Calculated properties

Task: estimate the HSE06 result for Y3Ni2Zn (space group P4/mmm) (remark: doubtful: it includes the strain energy of another functional's geometry).
Answer: formation energy -0.37 eV per atom

Q: What does LDA give for Cd2OS (space group Cm) (remark: doubtful: it includes the strain energy of another functional's geometry)?
A: The formation energy is -0.83 eV per atom.

Q: What does LDA give for In2AlF6 (space group C2/m) (remark: doubtful: it includes the strain energy of another functional's geometry)?
A: The formation energy is -2.85 eV per atom.

Task: estimate the HSE06 result for Y5RuIr4 (space group P4/mmm) (remark: doubtful: it includes the strain energy of another functional's geometry).
Answer: formation energy -0.83 eV per atom

Q: What does HSE06 give for Zn3Ga2Sn3N8 (space group P-4)?
A: The formation energy is -0.07 eV per atom.

Q: What does r²SCAN give for Co3Ni (space group R-3m)?
A: The formation energy is -0.01 eV per atom.

Q: What does rVV10 give for a sheet of In2ZrI6 (space group R-3) (1 layer)?
A: The formation energy is -0.99 eV per atom.

Task: estimate the rev-vdW-DF2 result for a sheet of Mo3S2Se3Te (space group Cm) (1 layer) (remark: doubtful: it includes the strain energy of another functional's geometry).
Answer: formation energy -0.61 eV per atom

Q: What does r2SCAN+D3(BJ) give for a two-dimensional crystal of Hf2SSe3 (space group P2_1/m) (1 monolayer)?
A: The formation energy is -1.55 eV per atom.

Task: estimate the PET-OMat-S (machine-learned potential) result for V4Rh5 (space group I4/mmm).
Answer: formation energy -0.32 eV per atom

Task: estimate the mBEEF result for CaCr2O6 (space group C2/m) (remark: doubtful: it includes the strain energy of another functional's geometry).
Answer: formation energy -2.28 eV per atom

Task: estimate the optPBE-vdW result for Zr3AlSe (space group Cmcm).
Answer: formation energy -0.66 eV per atom

Q: What does r²SCAN give for Sc2Te3 (space group R-3c)?
A: The formation energy is -1.42 eV per atom.

Q: What does HSE06 give for TaNiGa (space group I4mm) (remark: doubtful: it includes the strain energy of another functional's geometry)?
A: The formation energy is -0.32 eV per atom.

Q: What does r2SCAN+SOC give for Mg4AgAu5InHg (space group P2/m) (remark: doubtful: it includes the strain energy of another functional's geometry)?
A: The formation energy is -0.42 eV per atom.

Q: What does rVV10 give for a two-dimensional crystal of NiBi2F8 (space group C2/m) (1 monolayer) (remark: not the ground state)?
A: The formation energy is -2.21 eV per atom.

Q: What does HSE06 give for MgCd3SeTe3 (space group P3m1)?
A: The formation energy is -0.74 eV per atom.

Task: estimate the mBEEF result for Sr4Te3 (space group R-3m) (remark: doubtful: it includes the strain energy of another functional's geometry).
Answer: formation energy -1.64 eV per atom

Q: What does rVV10 give for WMo2S4Te2 (space group Cm)?
A: The formation energy is -0.66 eV per atom.

Task: estimate the r²SCAN result for Hf4Ru5Sn (space group P4/mmm).
Answer: formation energy -0.74 eV per atom

Task: estimate the PET-OMAD-S (machine-learned potential) result for BaCaZn (space group P4/nmm).
Answer: formation energy -0.11 eV per atom

Task: estimate the SOGGA11 result for Be3SeS2 (space group C2/m) (remark: doubtful: it includes the strain energy of another functional's geometry).
Answer: formation energy -0.98 eV per atom

Q: What does PET-OMat-S (machine-learned potential) give for Ta5Ge (space group Cmmm)?
A: The formation energy is -0.09 eV per atom.

Q: What does LDA give for AtBr2Cl (space group Cmc21)?
A: The formation energy is -0.47 eV per atom.

Task: estimate the PBEsol result for Ti4RuCoCu2 (space group P4mm).
Answer: formation energy -0.17 eV per atom

Q: What does LDA give for Zr2CrZn (space group P4/mmm) (remark: doubtful: it includes the strain energy of another functional's geometry)?
A: The formation energy is -0.03 eV per atom.

Q: What does optB86b-vdW give for CdZn3Se2Te2 (space group Amm2) (remark: doubtful: it includes the strain energy of another functional's geometry)?
A: The formation energy is -0.49 eV per atom.

Q: What does MACE-MPA-0 (machine-learned potential) give for Ca2Zn3Al (space group Cm)?
A: The formation energy is -0.31 eV per atom.

Task: estimate the r²SCAN result for Ru4Al5Ge (space group Cmmm).
Answer: formation energy -0.67 eV per atom

Task: estimate the HSE06 result for ScPbIO6 (space group P312) (remark: doubtful: it includes the strain energy of another functional's geometry).
Answer: formation energy -1.51 eV per atom

Q: What does LDA give for Nb3Ni5Sb5 (space group C2) (remark: doubtful: it includes the strain energy of another functional's geometry)?
A: The formation energy is -0.24 eV per atom.

Task: estimate the PET-OMat-S (machine-learned potential) result for W7Ag (space group Cmmm).
Answer: formation energy 0.16 eV per atom